compound; space group; method; bulk modulus B_0 [GPa]
Sn4PbSi3; R3m; HISS; 58
RbAuClF₂; C2/m; DFT (PBEsol); 10
CaRu₂O₆; P3̄1m; r2SCAN meta-GGA; 109
BaBO3; P1; DFT (PBEsol); 44